DFT results

A (100) thin film of ZrTiAs (about 8 Å thick) was studied in MS1, where its calculated VBM–CBM gap equals 0.00 eV.
The As_P⁰ defect in InAlPAs in P4̄m2, No. 115 (32-atom cell, from the pure elements) was studied in DFT (LDA) (remark: doubtful: it includes the strain energy of another functional's geometry), where its formation enthalpy equals 0.09 eV.
Within DFT-PBEsol, the AgAl₆(112̄0) surface in R3̄m, No. 166 (7.2 Å film) is found to have a work function Φ of 4.12 eV.
Within DFT-PBEsol, the V_Rh⁰ defect in MnFeRh₄Al₂ in P4/mmm, No. 123 (32-atom cell) is found to have a DOS near EF (about ±0.4 eV) of 0.460 states/eV per atom, a near-EF spin polarization of 23.84 %, a net μ_spin per cell of 33.03 μB and a maximum atom-resolved spin moment of 3.609 μB.
Ti4GaSiC2 in P-6m2 was studied in DFT-r2SCAN, where its lattice parameter along the a axis equals 3.065 Å and its c-axis lattice parameter equals 13.04 Å.
Within DFT-r2SCAN, B₃AlNP₃ in Amm2, No. 38 is found to have an incompressibility of 165 GPa.
Within DFT-HSE06, Ag₂GeTe₃ in Cmc2₁, No. 36 is found to have a crystal density of 5.893 g/cm^3, an average nearest-neighbour interatomic distance of 2.645 Å, a lattice parameter along the a axis of 13.38 Å, a lattice constant b of 7.760 Å, a c-axis lattice parameter of 7.288 Å and a mean interatomic distance between germanium and its 4 nearest neighbouring atoms of 2.617 Å.
Within DFT-r2SCAN, the Pb_Na defect (8-fold site) in Na₂UTeO₇ in Ama2, No. 40 (1 in 8) (remark: doubtful: it includes the strain energy of another functional's geometry) is found to have a ΔE_sub of 1.66 eV.
Within DFT-r2SCAN, Pd₂CdIn₅ in Amm2, No. 38 is found to have a mean interatomic distance between cadmium and its 3 nearest neighbouring atoms of 2.867 Å.
Within DFT-PBEsol, Pb substituting for Sn in AuSnInSe3 in Cmcm (1 in 6) is found to have a ΔE_sub of -0.04 eV.
Within DFT-HSE06, CsCrTe₂ in C2/m, No. 12 is found to have a net magnetization of 0.75 μB per atom.
Within DFT-HSE06, the Bi_Os defect in ZnOsF₆ in R3̄, No. 148 (1 in 4) is found to have a DOS near EF (about ±0.4 eV) of 0.132 states/eV per atom, a near-EF spin polarization of -100 %, a net μ_spin per cell of 7 μB and a maximum atom-resolved spin moment of 1.384 μB.